DFT results

Q: What does r2SCAN give for Ti4As3 (I-43d, No. 220)?
A: The volume is 16 Å³ per atom.

Task: estimate the r2SCAN result for Cr8O21 (P-1).
Answer: formation energy -1.8 eV per atom
In the lab, it shows a formation enthalpy of -4743.6 kJ/mol (298 K).

Task: estimate the r²SCAN+U result for Ba4Mn3O10 (Cmce).
Answer: largest altermagnetic splitting 0.06 eV, mean altermagnetic splitting 0.007 eV and lead of the best altermagnetic order over the best other -0.1 meV per magnetic atom

Task: estimate the r²SCAN+rVV10 result for WZrCu6S8 (F-43m, No. 216).
Answer: density 4.69 g/cm³, energy above competing phases 60 meV/atom and cohesive energy 4.59 eV/atom

Task: estimate the r2SCAN result for Mn4PrLaSi4 (P4/mmm, No. 123).
Answer: bulk modulus 87 GPa

Task: estimate the r²SCAN+rVV10 result for a (211)-oriented surface of Ba2Sb2O7 (Imma, No. 74).
Answer: surface energy 1.3 J/m²

Task: estimate the r²SCAN+U+rVV10 result for Fe11O12 (P-1, No. 2).
Answer: volume 10 Å³ per atom

Task: estimate the r²SCAN+rVV10 result for Zn2Na4K2O5 (P42/mnm, No. 136).
Answer: volume 16 Å³ per atom

Task: estimate the r²SCAN+rVV10 result for a (110)-oriented surface of fluorite-type SrCl2 (Fm-3m, No. 225).
Answer: surface energy 0.4 J/m²

Task: estimate the r2SCAN result for CrTlS2 (R3m, No. 160).
Answer: bulk modulus 64 GPa

Task: estimate the diffusion Monte Carlo on cohesion (with LDA's fixed nodes) result for Al4BaSe7 (Pc, No. 7).
Answer: cohesive energy by diffusion Monte Carlo 4.16 eV per atom

Q: What does r²SCAN+rVV10 give for a (301)-oriented surface of GaTlTe2 (I4/mcm, No. 140)?
A: The surface energy is 0.4 J/m².